DFT results

HSE06 predicts that Zr4Zn2ON [Amm2, No. 38] has a volume of 15.5 Å³ per atom.
r²SCAN gives hafnium titanium sulfide (HfTi3S8) [R-3m, No. 166] a volume of 20.5 Å³ per atom.
PBEsol predicts that Al2GeSe [Pmmm, No. 47] has a volume of 18.8 Å³ per atom.
r²SCAN gives the Au-Ag compound Au3Ag7 [C2/m, No. 12] a volume of 17.4 Å³ per atom.